DFT results

1. hydrogen-passivated (2×1) reconstruction of the silicon (001) surface, outside the reaction site, reaction GeH4(g) → GeH3* + H* (dissociative adsorption) at the two atoms of one dimer (bare Si and bare Si), 2.36 nm² cell: r2SCAN+rVV10 (remark: this method missed its lab check on barriers) transition-state energy relative to the adsorbed state 0.31 eV, saddle-point energy relative to the separated reactants -0.02 eV, reverse barrier 2.48 eV, maximum uphill energy along the reaction pathway, from any state to any later one 0.31 eV
2. non-crystalline HfO2 with 6.7 surface OH groups per square nanometer, reaction C2H5O* + H* → EtOH at a full inhibitor layer of ethanol (bound by EtOH + OH* → C2H5O* + H2O; 5.9 per nm²), 1.19 nm² cell: optB88-vdW//r2SCAN+rVV10 (remark: r2SCAN+rVV10 missed its lab check on layers' densities and losses; one patch of a glass that a learned potential made) activation barrier 0.50 eV, E_rxn, adsorbed final state 0.13 eV, reaction energy after desorption of the gaseous product 1.02 eV, ΔE_des (gaseous product) 0.89 eV
3. a-SiO2 with a surface fluorine concentration of 4.1 at./nm², etch step (*O)2SiF2 + COF2(g) → (*O)SiF3 + *OCOF (COF2 breaking the Si-O back bond), at the Si that starts bonded to F at 1.56, F at 1.58, O at 1.60 and O at 1.61 Å, whose 1.61 Å bond breaks, 1.45 nm² cell: r2SCAN+rVV10 (remark: this method missed its lab check on barriers; one patch of a glass that a learned potential made; one site of one small amorphous model; the surface is metastable, as it has a lower form) intrinsic activation barrier (referenced to the adsorbed reactants) 1.69 eV, relative TS energy (separated reactants = 0) 1.32 eV, reverse barrier 1.54 eV, largest energy rise from any state to a later one on the reaction profile (overall barrier) 1.69 eV
4. clean Si(001) 2×1, reaction SiH3Cl(g) → SiH2Cl* + H* (dissociative adsorption; SiH2Cl goes to the Ge atom and H to the Si atom) at the two atoms of one dimer (bare Si and bare Ge), 2.36 nm² cell: rev-vdW-DF2//r2SCAN+rVV10 (remark: r2SCAN+rVV10 missed its lab check on barriers) transition-state energy relative to the adsorbed state 0.34 eV, saddle-point energy relative to the separated reactants -0.09 eV, reverse barrier 1.68 eV
5. NH2/NH-terminated amorphous Si3N4 (4.3 NH2/nm², 4.3 NH/nm²), reaction W(CO)6 → W(CO)5* + CO, 1.16 nm² cell: HSE06-D3(BJ)//r2SCAN+rVV10 (remark: r2SCAN+rVV10 missed its lab check on barriers; its edge-sharing tetrahedra may be unusually reactive; one patch of a glass that a learned potential made; the slab has a lower form) ΔE‡ (from the adsorbed state) 1.36 eV, ETS − E(separated reactants) 0.64 eV
6. non-crystalline Al2O3 with 7.2 surface OH groups per square nanometer, reaction C5HF6O2* + H* → Hhfac at a full inhibitor layer of hexafluoroacetylacetone (enol) (bound by Hhfac + OH* → C5HO2F6* + H2O; 2.7 per nm²), 1.11 nm² cell: HSE06-D3(BJ)//r2SCAN+rVV10 (remark: r2SCAN+rVV10 missed its lab check on layers' densities and losses; one patch of a glass that a learned potential made; the slab has a lower form) activation barrier 1.16 eV, E_rxn, adsorbed final state 1.06 eV, reaction energy after desorption of the gaseous product 1.59 eV, ΔE_des (gaseous product) 0.53 eV